F bound to the Si vacancy in MoSi2 (No. 139) (fluorine with 1 Mo and 4 Si in its coordination shell) was studied in DFT (r2SCAN), where its smallest ħω of the three localized F modes in a rigid host lattice equals 22 meV, its ħω_2 of F in the frozen host (ω_1 ≤ ω_2 ≤ ω_3) equals 22 meV and its energy of the highest of the three local vibrational modes of F in a frozen host lattice equals 47 meV.

F diffusing interstitially in B2Hf (No. 191) (at the energy maximum along the (001) in-plane migration path, 2 Hf and 4 B around F) was studied in DFT (r2SCAN), where its lower local-mode energy ħω_⊥ of fluorine transverse to the path (frozen host) equals 42 meV and its ħω of F (stiffer of two modes perpendicular to the path, fixed host) equals 103 meV.